## H-precovered Si(001)-(2×1), reaction site excepted, with one As atom in the subsurface directly under the site, reaction Si2H6(g) → SiH3* + SiH3* (dissociative adsorption) at the two atoms of one dimer (bare Si and bare Si), 2.36 nm² supercell
r2SCAN+rVV10 results
zero-point correction to the activation barrier (from the adsorbed state): -0.09 eV
zero-point correction to the transition-state energy (relative to the separated reactants): -0.06 eV
zero-point correction to the adsorption energy before reaction: 0.03 eV
zero-point correction to the reaction energy (from the separated reactants to the product): 0.04 eV

## bare SrO-terminated tetragonal SrTiO3(001), etch step *OH + *OH → *O + H2O(g) (H2O forming from OH and a neighbouring OH; once the site has reacted with 2 HCl), 1.21 nm² supercell
r2SCAN+rVV10 results
remark: the initial surface may have a lower form; the saddle covers only a later part of the step
zero-point correction to the activation barrier: -0.11 eV

## α-cristobalite SiO2(101) with 4.9 single silanols per nm², reaction O-Zr(NMe2)3* + H2O → O-Zr(NMe2)2(OH)* + HNMe2 (co-reactant's ligand exchange; following O-H* + Zr(NMe2)4 → O-Zr(NMe2)3* + HNMe2; the grafted Zr is bonded to one O and one OH of the surface), 1.63 nm² cell
r2SCAN+rVV10 results
remark: other bonds change too; the starting surface has a lower form
zero-point correction to the activation barrier (from the start of the path): -0.10 eV
zero-point correction to the transition-state energy (relative to the separated reactants): 0.04 eV
zero-point correction to the reaction energy (from the separated reactants to the separated products): 0.07 eV

## otherwise H-covered Si(001)-2×1, reaction SnH3* → SnH* + H2(g) (elimination from an adsorbed fragment; the group's H leaves with one of its own H atoms) at the two atoms of one dimer (Ge-SnH3 and Ge-H), 2.36 nm² cell
r2SCAN+rVV10 results
remark: the surface rearranged as it relaxed
zero-point correction to the activation barrier: -0.08 eV
zero-point correction to the reaction energy (to the separated products): -0.11 eV

## β-Si3N4(0001) bearing 6.0 NH2 groups and 6.0 NH groups per nm², reaction N-H* + Ir(acac)3 → N-Ir(acac)2* + Hacac (first ligand exchange), 1.50 nm² supercell
r2SCAN+rVV10 results
zero-point correction to the activation barrier (from the adsorbed state): -0.03 eV

## Mo(110) with 0.9×10¹⁴ cm⁻² O adsorbed on the terrace, etch step *MoO2 + *O → MoO3(g) (the Mo is an adatom, and takes O from the terrace), 1.12 nm² supercell
r2SCAN+rVV10 results
zero-point correction to the activation barrier: -0.04 eV
zero-point correction to the reaction energy (to the separated products): -0.02 eV

## SiC (4H polytype, (0001) surface, each top Si singly H-terminated), etch step (*C)3SiF + HF(g) → (*C)2SiF2 + *CH (HF breaking the Si-C back bond), cell area 0.98 nm²
r2SCAN+rVV10 results
remark: on the hexagonally stacked one of this polytype's two terraces
zero-point correction to the activation barrier (from the adsorbed state): -0.09 eV
zero-point correction to the transition-state energy (relative to the separated reactants): -0.03 eV
zero-point correction to the adsorption energy before reaction: 0.05 eV
zero-point correction to the reaction energy (from the separated reactants to the product): 0.12 eV

## adsorbate-free Si(100)-p(2×2), buckled dimers, etch step SF6(g) → 3 F (each on 1 Si) + SF3 (on 1 Si) (SF6 breaking its S-F bond), 1.18 nm² supercell
r2SCAN+rVV10 results
zero-point correction to the activation barrier (from the adsorbed state): -0.07 eV
zero-point correction to the transition-state energy (relative to the separated reactants): -0.07 eV
zero-point correction to the adsorption energy before reaction: 0.01 eV
zero-point correction to the reaction energy (from the separated reactants to the product): -0.14 eV

## fluorine-passivated wurtzite ZnO(10-10) with 11.9 fluorine atoms per nm², ligand transfer F* + HCl → Cl* + HF, which hands Cl to a top Zn atom (originally bonded to 4 F and 1 O), 1.34 nm² supercell
r2SCAN+rVV10 results
remark: the surface is metastable, as it has a lower form
zero-point correction to the activation barrier (from the adsorbed state): -0.03 eV
zero-point correction to the transition-state energy (relative to the separated reactants): 0.03 eV
zero-point correction to the adsorption energy before reaction: 0.06 eV
zero-point correction to the reaction energy (from the separated reactants to the separated products): 0.05 eV

## hydroxylated MgO(111), with 13.1 bridging OH per nm², reaction OH* + aniline → NHPh* + H2O (surface group's replacement), 0.91 nm² cell
r2SCAN+rVV10 results
zero-point correction to the activation barrier (from the adsorbed state): -0.08 eV
zero-point correction to the transition-state energy (relative to the separated reactants): -0.08 eV
zero-point correction to the adsorption energy before reaction: 0.01 eV

## otherwise H-covered Ge(110), reaction Br* + H* → HBr(g) (recombinative desorption) at two bonded surface atoms (Ge-Br and Ge-H), 1.36 nm² cell
r2SCAN+rVV10 results
zero-point correction to the activation barrier: -0.06 eV
zero-point correction to the reaction energy (to the separated products): -0.07 eV

## bare r-TiO2(110) (r = rutile), etch step COF2(g) → COF (on 1 O) + F (on 1 Ti) (COF2 breaking its C-F bond), 1.15 nm² supercell
r2SCAN+rVV10 results
remark: sensitive to the slab's thickness
zero-point correction to the activation barrier (from the adsorbed state): -0.06 eV
zero-point correction to the transition-state energy (relative to the separated reactants): -0.01 eV
zero-point correction to the adsorption energy before reaction: 0.04 eV
zero-point correction to the reaction energy (from the separated reactants to the product): 0.03 eV